Simulation summary

SnFeNbLi (F4̄3m, cubic) by SevenNet-l3i5+D3(BJ) (machine-learned potential) => polycrystalline longitudinal sound velocity 5.388 km s⁻¹, vt (polycrystal) 1.755 km s⁻¹, elastic Debye temperature θD 242.3 K
InAlBaPo₄ (I222, orthorhombic) by PBEsol => polycrystalline longitudinal sound velocity 2.434 km s⁻¹, vt (polycrystal) 1.397 km s⁻¹, elastic Debye temperature θD 138.3 K
CrIn₂TeO₈ (Cmmm, orthorhombic) by PBEsol => polycrystalline longitudinal sound velocity 6.657 km s⁻¹, vt (polycrystal) 3.457 km s⁻¹, elastic Debye temperature θD 506.8 K
CdHgZn2S3Se (Cm) by PBEsol => polycrystalline longitudinal sound velocity 4.105 km s⁻¹, vt (polycrystal) 1.989 km s⁻¹, elastic Debye temperature θD 234.8 K
Ga₄In₈Sb₉P₃ (Fmm2, orthorhombic) by PET-OMAD-S (machine-learned potential) => polycrystalline longitudinal sound velocity 3.778 km s⁻¹, vt (polycrystal) 2.018 km s⁻¹, elastic Debye temperature θD 216.0 K
Fe₅As (Cmmm, orthorhombic) by PBEsol => polycrystalline longitudinal sound velocity 5.851 km s⁻¹, vt (polycrystal) 3.057 km s⁻¹, elastic Debye temperature θD 455.2 K
Ni₄Pt₃Co₂ (C2/m, monoclinic) by r²SCAN => polycrystalline longitudinal sound velocity 5.066 km s⁻¹, vt (polycrystal) 2.642 km s⁻¹, elastic Debye temperature θD 380.6 K
LuLa₃Te₂SeS (Pm, monoclinic) by PBEsol => polycrystalline longitudinal sound velocity 4.026 km s⁻¹, vt (polycrystal) 2.147 km s⁻¹, elastic Debye temperature θD 236.3 K
aluminum antimonide (AlSb) by HSE06 => polycrystalline longitudinal sound velocity 4.875 km s⁻¹, vt (polycrystal) 2.790 km s⁻¹, elastic Debye temperature θD 299.2 K [lab value: longitudinal speed of sound 4.85 km/s (298 K), transverse speed of sound 2.84 km/s, Debye temperature 292 K (referred to 0 K)]
Ni₂CoW₃Ti₆ (Cmmm, orthorhombic) by PBEsol => polycrystalline longitudinal sound velocity 5.282 km s⁻¹, vt (polycrystal) 2.547 km s⁻¹, elastic Debye temperature θD 351.1 K
rock-salt BaO (Fm-3m) by r²SCAN => polycrystalline longitudinal sound velocity 4.584 km s⁻¹, vt (polycrystal) 2.497 km s⁻¹, elastic Debye temperature θD 299.1 K [lab value: longitudinal speed of sound 4.528 km/s (rock salt, 296 K, adiabatic, Hill average of single-crystal constants, ultrasonic pulse), transverse speed of sound 2.476 km/s (rock salt, 296 K, adiabatic, Hill average of single-crystal constants, ultrasonic pulse), Debye temperature 297 K (rock salt, 296 K, from elastic constants, Hill average of single-crystal constants)]
Sr₄SbAsBr₂ (I4̄m2, tetragonal) by SOGGA => polycrystalline longitudinal sound velocity 3.517 km s⁻¹, vt (polycrystal) 2.063 km s⁻¹, elastic Debye temperature θD 212.3 K